Computed values

substitutional In on an Hf site near the amorphous HfO₂/amorphous In₃GaZn₂O₈ interface, d = 1.2 Å from interface 2 into a-HfO₂, local coordination 6 × O by HSE06 hybrid DFT (remark: one site in one model; a metastable level; involves a charge at which the stack's own anions bond to each other; this method missed its lab check) -> transition level above valence band of amorphous In3GaZn2O8 (+1/0) 1.57 eV, transition level below conduction band of amorphous In3GaZn2O8 (+1/0) 0.69 eV, transition level above valence band of amorphous HfO2 (+1/0) 1.52 eV, transition level below conduction band of amorphous HfO2 (+1/0) 4.03 eV
glassy HfF₄, ligand transfer F* + HCOOH → HCOO* + HF, which hands HCOO to a top Hf atom (originally bonded to 6 F), 1.39 nm² surface cell by RPBE//r2SCAN+rVV10 (remark: not checked against measurements; one site of one small amorphous model) -> adsorption energy before reaction (negative if bound) -0.63 eV, reaction energy (from the separated reactants to the separated products) 0.23 eV, reaction energy (from the separated reactants to the adsorbed products, before desorption) 0.11 eV, desorption energy of the gaseous product 0.12 eV, reaction energy (from the separated reactants to the separated products, in the surface's lowest form found) 0.22 eV